Calculated properties

| compound | symmetry | method | remark | energy of mixing from SrO and PbO in the Fm-3m structure [meV/atom] |
|---|---|---|---|---|
| SrPb3O4 | No. 221 | LDA | doubtful: it includes the strain energy of another functional's geometry | -32.15 |